[VASP (PBE)] 20 µm of 3C-GaInN2, doped to 5e15 cm⁻³: V_BR = 32.7 V, log₁₀ tunnelling current density at breakdown = 3.29 A/cm², drift velocity of electrons at breakdown = 3.75 10⁷ cm/s, ionization threshold energy of holes = 1.20 eV
[r²SCAN] Tl2Pb5Bi2Te10 [R-3m, no. 166], (0001) face: specific surface energy = 0.06 J m-2